DFT results

compound; system; method; remark; free-surface segregation energy from its most stable form, off the lattice sites beside an empty Si site, in bulk TiSi2 (negative if bound) (solute on the TiN fracture surface) [eV]
C substituting for Si at the coincidence interface of C54 TiSi₂(001) with Ti-terminated TiN(111); one solute in every 1.38 nm², 7:19 surface cells coincident, 4.2° twist, TiN lattice strained by -3.1% and -3.6%, axes ordered from a (shortest) to c (longest); r2SCAN; "not checked against measurements; an idealized interface, with no sites tried inside the TiN; may not be fully relaxed; the host has moments that may be an artifact; the interface was relaxed in a higher electronic state; the fracture surfaces are metastable; the conductor would break within itself first"; -2.42